DFT results

According to r2SCAN meta-GGA, (Zn, O)-codoped GaN in the layered hexagonal structure (buckling fixed at zero, 8.33% cation and 8.33% anion substitution, respectively) (no applied stress, one SQS realization with cell contents Ga₄₄Zn₄N₄₄O₄) (remark: not checked against measurements) has a lattice parameter a of 3.308 Å and a lattice constant c of 4.745 Å.